DFT results

At the r²SCAN+rVV10 level, SrSe2F10 (space group C2/c) shows a volume of 13.0 Å³/atom.
At the r2SCAN meta-GGA level, CsNpO$_{4}$ (space group P2$_{1}$/c, no. 14) shows a volume of 18.7 Å³/atom.
According to r2SCAN meta-GGA, Hf$_{2}$RhSi$_{2}$ (space group P4/mbm, no. 127) has a volume of 16.1 Å³/atom.
At the r2SCAN meta-GGA level, Zr$_{2}$CoCu (space group Amm2, no. 38) shows a volume of 17.0 Å³/atom.
At the r²SCAN+U level, GaCrMoO$_{6}$ (space group P4$_{2}$nm, no. 102) shows a volume of 10.3 Å³/atom.
According to r²SCAN+U, BaPu$_{2}$O$_{4}$ (space group Fd-3m, no. 227) has a volume of 19.4 Å³/atom.
At the r2SCAN meta-GGA level, Y2CoSb (space group P21/m) shows a volume of 24.4 Å³/atom.
According to r2SCAN meta-GGA, K3HgF6 (space group P21/c) has a volume of 18.3 Å³/atom.